Computed values

| formula | space group | case | theory | remark | result |
|---|---|---|---|---|---|
| Ir adatom on free-standing tetravacancy graphene (missing one C and its 3 nearest neighbours) | - | - | HSE06+rVV10 on r²SCAN+rVV10 geometries | the same calculation in r2SCAN+rVV10 missed its lab check | binding energy (at its deepest site, against the free atom, positive if bound) 6.68 eV; energy relative to an adatom on the pristine sheet (at its deepest site) -5.50 eV |
| one Cs atom on free-standing pristine monolayer GaS | - | - | rev-vdW-DF2 on r²SCAN+rVV10 geometries | the same calculation in r2SCAN+rVV10 missed its lab check | binding energy (at its deepest site, against the free atom, positive if bound) 1.35 eV; energy relative to the free atom (at the transition state for passing through) 3.92 eV |
| single Zn atom on freestanding pristine monolayer PtSe2 in the 1T phase | - | - | RPBE on r²SCAN+rVV10 geometries | the same calculation in r2SCAN+rVV10 missed its lab check; may not be converged | binding energy (at its deepest site, against the free atom, positive if bound) 0.03 eV; energy relative to the free atom (at the transition state for passing through) 2.26 eV |
| Cu | No. 225 | substitutional-interstitial Si-O pair (Si on the Cu site), 108-site supercell, 4.02 Å apart, sharing 1 host neighbour, O beside 6 Cu | PBEsol on rescaled r²SCAN geometries | not checked against measurements | binding energy (positive if they attract) 0.012 eV |
| lone chromium adatom on suspended monolayer 1H-MoSe2 with one oxygen dopant replacing an Se atom of the upper face | - | - | HSE06+rVV10 on r²SCAN+rVV10 geometries | the same calculation in r2SCAN+rVV10 missed its lab check | binding energy (at its deepest site, against the free atom, positive if bound) 1.25 eV; energy relative to the free atom (at the transition state for passing through) 0.99 eV; energy relative to an adatom on the pristine sheet (at its deepest site) -0.22 eV; energy relative to an adatom on the pristine sheet (at the transition state for passing through) 2.02 eV |
| one Pd atom on a free-standing graphene membrane from which one C atom has been removed | - | - | RPBE on r²SCAN+rVV10 geometries | the same calculation in r2SCAN+rVV10 missed its lab check | binding energy (at its deepest site, against the free atom, positive if bound) 4.48 eV; energy relative to the free atom (at the transition state for passing through) -1.09 eV; energy relative to an adatom on the pristine sheet (at its deepest site) -3.82 eV; energy relative to an adatom on the pristine sheet (at the transition state for passing through) -0.43 eV |
| lone lithium adatom on suspended monolayer 1H-MoTe2 with one oxygen dopant replacing an Te atom of the upper face | - | - | RPBE on r²SCAN+rVV10 geometries | the same calculation in r2SCAN+rVV10 missed its lab check | binding energy (at its deepest site, against the free atom, positive if bound) 1.78 eV; energy relative to the free atom (at the transition state for passing through) 0.86 eV; energy relative to an adatom on the pristine sheet (at its deepest site) -0.76 eV; energy relative to an adatom on the pristine sheet (at the transition state for passing through) 1.89 eV |
| one Pb atom on free-standing monolayer 1H-MoS2 with a 21.8° tilt boundary of pentagons and heptagons, with S-S bonds | - | - | HSE06+rVV10 on r²SCAN+rVV10 geometries | the same calculation in r2SCAN+rVV10 missed its lab check | binding energy (at its deepest site, against the free atom, positive if bound) 2.70 eV; energy relative to the free atom (at the transition state for passing through) -0.11 eV; energy relative to an adatom on the pristine sheet (at its deepest site) -1.60 eV; energy relative to an adatom on the pristine sheet (at the transition state for passing through) 0.99 eV |